Computed values

K2MgC2O6 (R-3m) was studied in DFT-HSE06, where its computed smallest direct gap equals 6.183 eV.

GaAl2AsN2 (P3m1) was studied in DFT-r2SCAN, where its density of states within about 0.4 eV of the Fermi level equals 0.114 states/eV per atom.

TaAu (P4/nmm) was studied in DFT-r2SCAN, where its density equals 17.91 g/cm³, its mean distance to the nearest neighbour equals 2.826 Å, its lattice constant a equals 3.415 Å, its lattice constant c equals 6.009 Å and its mean distance from the Ta site to its 14 nearest neighbours equals 3.034 Å.

YInS3 (R3c) was studied in DFT-PBEsol, where its shear modulus (Hill average) equals 20.22 GPa, its Young's modulus (Hill average) equals 55.61 GPa, its elastic constant C11 equals 112.4 GPa, its elastic constant C12 equals 72.64 GPa, its elastic constant C13 equals 55.08 GPa and its elastic constant C33 equals 89.75 GPa.

SnSi2Ge3 (Cm) (-1% biaxial strain in the (001) plane) was studied in DFT-PBEsol (remark: without LO-TO splitting), where its highest zone-center phonon frequency equals 466 cm⁻¹.

V3GaO8 (Cm) was studied in DFT-r2SCAN, where its largest spin moment on one atom equals 0.768 μB.

BaSr2Zn (I4/mmm) was studied in BEEF-vdW, where its volume equals 44.8 Å³ per atom.

Within optB86b-vdW, VW2MoSi8 (Cmmm) is found to have a formation energy of -0.38 eV per atom.

MgHg2Sn2Se5 (R3m) was studied in DFT-PBEsol, where its volume equals 23.7 Å³ per atom.

Mg2PAs3 (Cmc21) was studied in B3PW91, where its computed band gap equals 1.72 eV.

HfMoTi2Si4 (Pm) was studied in HISS+SOC, where its computed band gap equals 0.00 eV.

SnPb3C2Ge2 (Pmm2) was studied in DFT-PBEsol, where its density of states within about 0.2 eV of the Fermi level equals 0.281 states/eV per atom.